Calculated properties

formula; symmetry; system; method; remark; result
Al2CS; I-42d; As atom occupying a S lattice site, 1 of 10 replaced; rVV10; -; "net spin magnetization integrated over the cell 1 Bohr magnetons; maximum site-projected spin moment 0.228 Bohr magnetons"
In5GaTeSe5; Cm; two-dimensional (2D) nanosheet, N = 2 layers; PBEsol+D3(BJ); doubtful; ionization energy 5.47 eV
lutetium orthovanadate; C2/c; Re atom occupying a Lu lattice site, 1 of 4 replaced; HSE06; -; "cell length a 4.925 Å; c lattice constant 11.10 Å; average nearest-neighbor distance at the 8-coordinate dopant site 2.262 Å; per-atom volume change ΔV/V_0 -1.496 %"
TcCl3; C2/m; sheet, 3 layers; HSE06+D3(BJ); -; ionization energy 6.43 eV
CsNaPH; P3m1; -; HSE06; -; theoretical bandgap energy 1.88 eV
Hf3Zr3Fe8In2; Cm; -; TM; doubtful: it includes the strain energy of another functional's geometry; enthalpy of mixing ΔH_mix from the R-3m end members Hf3Fe4In and Zr3Fe4In -6.253 meV atom⁻¹
GaBP2; Pm; neutral Li interstitial, 24-atom cell; TPSS; -; "theoretical largest gap near E_F 0.595 eV; theoretical occupied-unoccupied gap 0.000 eV"
IrRh2Pt; P4/mmm; (110) surface plane, 3.8 Å slab; PET-OMAD-S (machine-learned potential); -; specific surface energy 2.59 J/m²
Ba3Mg2Cu2Sb4; P-3m1; neutral Ba monovacancy (9-fold site), 44-atom host supercell; SCAN+rVV10; doubtful: the moment doesn't fit the electron count, so bands are partly filled on this k-mesh; "net spin magnetization integrated over the cell 0.665 Bohr magnetons; maximum site-projected spin moment 0.035 Bohr magnetons"
BaNbP2O8; C2/m; Cl atom occupying an O lattice site (site 2 of 3), 1 of 24 replaced; vdW-DF-cx; doubtful: the average over energy may be far from the value at the Fermi level itself, and can even change the other way; N(E) within ~0.4 eV of E_F 0.549 states/eV per atom
Ag2AuVS4; I-42m; neutral V vacancy, 32-atom cell; MS0; -; N(E) within ~0.4 eV of E_F 0.474 states/eV per atom
Ag8Cu; P-3m1; -; WC; -; N(E) within ~0.4 eV of E_F 0.259 states/eV per atom